Q: What does r²SCAN give for interstitial O at the asymmetric 52.2° grain boundary (3 -4 0)/(2 -11 10) (Σ75) in fcc Cu (site ranked 2 of 96 from the most stable by a learned potential, 1.04 solute atoms per nm²) (remark: not checked against measurements)?
A: The E_seg relative to the most stable site in bulk Cu (negative if bound) is -1.16 eV.